Compound; Space group; System; Method; Result
Pd5BiSe2; -; ultrathin sheet; PBEsol; workfunction 4.66 eV
Tl5BiTe4; C2/m; -; PBEsol; ΔHf -0.21 eV per atom
BaOsCoO6; P312; -; HSE06; magnetic moment per atom 0.11 μ_B/atom
BaSrMgH6; P3m1, #156; -; PBEsol; ΔHf -0.49 eV per atom
In3B2P2As3; Cm, #8; Si_P (3-fold site), 1 in 6; N12; D(E) averaged from about 0.4 eV below to about 0.4 eV above EF 0.128 states/eV per atom
ScZrSnC; P6_3mc, #186; (11-20) surface plane, 8.3 Å film; r2SCAN+SOC; D(E) averaged from about 0.2 eV below to about 0.2 eV above EF 0.532 states/eV per atom
RuCo2Ni3Cu2; C2/m, #12; -; SevenNet-l3i5 (machine-learned potential); "isotropic shear modulus μ (Hill approximation) 77.56 GPa; modulus of elasticity (Hill average) 208.4 GPa; frequency of the highest optical mode at Γ in the computed cell 288.3 cm⁻¹; energy relative to the composition-weighted average of RuNi5Cu2 and RuCo5Cu2 in their Immm forms 0.200 meV/atom; Poisson's ratio (Hill) 0.344; polycrystalline P-wave velocity 5.878 km s⁻¹"
HfTiSnS6; Cm, #8; V_S⁰ (next to 1 Sn and 2 Ti), 27-atom cell; rVV10; calculated electronic gap between occupied and empty levels 0.000 eV
wolframite-type ScNbO4; P2/c; Li substituting for Nb, 1 in 4; PBEsol; "total magnetic moment per cell 4 Bohr magnetons; maximum spin magnetic moment on a single atom 0.623 Bohr magnetons"
RuCu; P-6m2; (11-20) surface, 6.5 Å film; r2SCAN; surface energy 2.15 J m⁻²
Ir2Te3; Pbcn, #60; -; PBEsol; cell volume per atom 22.3 Å³/atom
PdSnSe4; -; ultrathin sheet; MS-B86bl; electron affinity (EA) 4.87 eV